DFT results

InSc2N3 (I4/mmm); DFT-PBE; calculated energy band gap: 0.59 eV
PbCaZr2O6 (Cmmm); GW (G₀W₀@PBE); calculated energy band gap: 3.76 eV
Au3K3Sb2 (R-3m), -0.75% uniaxial strain along [0001]; HSE06@PBE; calculated energy band gap: 1.53 eV
InScGeS (P3m1); HSE03; calculated energy band gap: 0.00 eV
NbTaO5 (Pmc2_1); HSE06@PBE; calculated energy band gap: 3.79 eV
HgMg2STe2 (P3m1); DFT (r2SCAN); calculated energy band gap: 1.07 eV
Al3ScN4 (Pm); DFT-PBEsol; calculated energy band gap: 3.41 eV
α-MgCl2 (R-3m), -1.2% biaxial strain in the (0001) plane; GW (G₀W₀@PBE); calculated energy band gap: 8.31 eV; vs observed: unstrained MgCl2 (R-3m): band gap 9.2 eV
AlB3N4 (R3m), at 4.5 GPa; GFN1-xTB (tight binding); calculated energy band gap: 1.31 eV
MnPbCl2I2, 2D slab, +2.4% biaxial strain in its plane; DFT-PBEsol; calculated energy band gap: 1.87 eV
Zr2S2SeTe, sheet; hybrid DFT (HSE06); calculated energy band gap: 0.73 eV
HfGe2TiO8 (C2/m); WC; calculated energy band gap: 1.44 eV
Mo2W2Se3STe4, 2D slab; DFT (r2SCAN); calculated energy band gap: 1.37 eV
Hg2SeTe (R3m), +2% uniaxial strain along [0001], other dimensions held; PBE+D3; calculated energy band gap: 0.00 eV
AlAg (R-3m); PBEsol+D3; calculated energy band gap: 0.00 eV
Al2GaInN4 (Cm), -2.4% uniaxial strain along [010]; HSE06@PBE; calculated energy band gap: 2.99 eV
InCuO (P4322); DFT (LDA); calculated energy band gap: 0.00 eV
TaAg (P4/nmm), +4.5% shear strain between [110] and [001]; DFT (r2SCAN); calculated energy band gap: 0.00 eV
BiNa6As (P4/mmm); DFT-PBEsol; calculated energy band gap: 0.00 eV
SnCs4S4 (P-43m), -0.75% uniaxial strain along [110]; HSE06@PBE; calculated energy band gap: 3.21 eV
Ga3PSb2 (P3m1), at 4.5 GPa; PBEsol0 (remark: doubtful: the step to a band edge, which was taken from another method's bands, may not hold here); calculated energy band gap: 0.35 eV
orthorhombic BaI2 (Pnma); HSE06@PBE; calculated energy band gap: 4.17 eV
RuNi (Pmm2); DFT (r2SCAN); calculated energy band gap: 0.00 eV
ScAuO2 (P3m1); PBE+D3(BJ); calculated energy band gap: 0.19 eV
Sc3C2Br (P-3m1); WC; calculated energy band gap: 0.45 eV
γ-cuprous bromide; DFT-PBE; calculated energy band gap: 0.55 eV; vs observed: band gap 2.94 eV (cubic, 300 K, direct)
BaSrTi2O6 (BST50) (Amm2); hybrid DFT (HSE06); calculated energy band gap: 3.42 eV; vs observed: Ba0.5Sr0.5TiO3 (alloy, Pm-3m): optical gap 3.96 eV (film)
In2Ag3Au (P-6m2); DFT (r2SCAN); calculated energy band gap: 0.00 eV
hcp iridium, at 15 GPa; TPSS; calculated energy band gap: 0.00 eV; vs observed: Ir (phase not stated) at ambient pressure: band gap 0 eV (metallic, no gap)
HfO2 (Pca21); MS2; calculated energy band gap: 4.46 eV; vs observed: HfO2 (phase not stated): band gap 5.8 eV (approximate value)
GaB3As4 (R3m); PW91; calculated energy band gap: 0.00 eV
Cs4Au6S5 (P31m); DFT-PBE; calculated energy band gap: 2.31 eV